Calculated properties

ωB97M-V//ωB97X-D3(BJ) run on protonolysis reaction Pt(NH2)F5(g) + NH3(g) → Pt(NH2)2F4(g) + HF(g) finished: Eckart tunneling factor at the highest transition state (100 °C, triplet path) = 1, Eckart tunneling factor at the highest transition state (200 °C, triplet path) = 1, Eckart tunneling factor at the highest transition state (300 °C, triplet path) = 1, Eckart tunneling factor at the highest transition state (400 °C, triplet path) = 1
ωB97M-V//ωB97X-D3(BJ) run on gas-phase ligand-exchange reaction Sb(N(CH3)2)3 + Al(CH3)3 → Sb(N(CH3)2)2(CH3) + Al(N(CH3)2)(CH3)2 finished: Eckart tunneling factor at the highest transition state (100 °C) = 1, Eckart tunneling factor at the highest transition state (200 °C) = 1, Eckart tunneling factor at the highest transition state (300 °C) = 1, Eckart tunneling factor at the highest transition state (400 °C) = 1
ωB97M-V//ωB97X-D3(BJ) (ωB97X-V for some structures) run on protonolysis reaction WCl6(g) + CH3CH2OH(g) → W(CH3CH2O)Cl5(g) + HCl(g) finished: Eckart tunneling factor at the highest transition state (100 °C) = 1.5, Eckart tunneling factor at the highest transition state (200 °C) = 1.3, Eckart tunneling factor at the highest transition state (300 °C) = 1.2, Eckart tunneling factor at the highest transition state (400 °C) = 1.1
ωB97M-V//ωB97X-D3(BJ) run on InF3 + Si2Cl6 → In(SiCl3)F2 + SiCl3F (silylation, gas phase) finished: Eckart tunneling factor at the highest transition state (100 °C) = 1, Eckart tunneling factor at the highest transition state (200 °C) = 1, Eckart tunneling factor at the highest transition state (300 °C) = 1, Eckart tunneling factor at the highest transition state (400 °C) = 1